Computed values

We ran PET-OMat-S+D3(BJ) (machine-learned potential) on AlB4N5 [Imm2] (+1% isotropic strain within the (001) plane) and found that its volume is 6.8 Å³/atom. When VFePt2 [P4/mmm] is calculated with r2SCAN+rVV10 (remark: doubtful), the volume is 14.0 Å³/atom. When Pt5S3Se5Te2 [P3m1] is calculated with r2SCAN+D3(BJ), the volume is 21.1 Å³/atom. We ran r2SCAN+D4 on Zn4HgSTe4 [R3m] and found that its volume is 27.6 Å³/atom. When TiZrIn [I4mm] is calculated with N12, the volume is 20.2 Å³/atom. When Hf3PtSe8 [P-3m1] is calculated with HSE06+D3(BJ), the volume is 22.8 Å³/atom. When BaBi2ZrO6 [R-3] (under 3 GPa) is calculated with PET-OMat-S (machine-learned potential), the volume is 17.3 Å³/atom. When Li2MgCdBiSb [Pmm2] is calculated with PET-MAD-S 1.6 (machine-learned potential), the volume is 25.5 Å³/atom.